First-principles data

## aluminum nitride (AlN), Hf substitutional on Al paired with an Y substitutional on Al (HfAl–YAl), charge -1, spin 1, about Cs symmetry, nucleus: Al with 4 N at 1.86 to 1.93 Å, 3.05 Å from the atom with the most spin
PBEsol on HSE06 geometries results
remark: the isotropic part lacks core polarization
a_iso(²⁷Al): 18.8 MHz
axial part b of the aluminum-27 hyperfine interaction (A∥ = A_iso + 2b): 0.43 MHz

## amorphous ternary oxide containing indium and zinc in a mole ratio of 1 to 1, Zn atom (bonded to 4 O; 2.41 Å from the defect) at an O vacancy with one H 3.4 Å away (charge -1; as H on metal; the missing O was bonded to 3 In and 1 Zn; the metals nearest to the vacant site are Zn at 1.6 Å, In at 1.9 Å, In at 1.9 Å, In at 2.8 Å and In at 3.4 Å)
r2SCAN meta-GGA results
remark: such values missed their lab check; a learned potential made the glass; it may ionize in a larger cell; metals trap two of the electrons, and in HSE06 such forms are almost never as stable as charge +1
C_Q (e²qQ/h) of ⁶⁷Zn: -18.9 MHz
η_Q: 0.39

## near-interfacial V_Si center in a Si₃N₄-on-Si(111) stack, 1.7 Å into the Si from interface 1, at a site bonded to 4 Si
HSE06 hybrid DFT results
remark: one site in one model; a metastable level; the defect moves or rebonds away from this site; this method missed its lab check
vertical trap level E_T − E_V(Si) for charge +2 → +1: 0.42 eV
relaxation energy after the vertical transition from charge +2 to +1: 0.29 eV
vertical trap level E_T − E_V(Si) for charge +1 → +2: -0.26 eV
relaxation energy after the vertical transition from charge +1 to +2: 0.39 eV
total mass-weighted displacement, +2/+1: 2.0 amu^½ Å

## reaction Al(CH3CH(CH2)CH3)Cl2* → AlCl2* + CH3CH(CH2)CH3* on Al/Cu-terminated η2-CuAl(001) (axes b < c < a)
RPBE//rev-vdW-DF2 results
remark: this method puts whole depositions too far uphill
ΔE_r (each adsorbed species calculated separately): 0.40 eV